DFT results

Measurements on PbS (Fm-3m) find an ionisation energy of 5 eV (photoemission threshold). According to HSE06, the (100) face of B1 PbS (PbS termination above PbS, from the bulk band edges) has an ionization potential of 4.36 eV.
According to r2SCAN+rVV10, the (102) face of CdBeTe2 (No. 122) (Te termination above Cd2Be2Te2, from the bulk band edges) has an ionization potential of 5.51 eV.
According to r2SCAN+rVV10, the (110) surface of rock-salt SrSe (Fm-3m) (ending in half a plane of SrSe over SrSe, from the bulk band edges) has an ionization potential of 4.83 eV.
According to r2SCAN+rVV10, the (010) surface of Sr2ZnAsP (Cmc21) (ending in Sr over P, from the bulk band edges) has an ionization potential of 2.58 eV.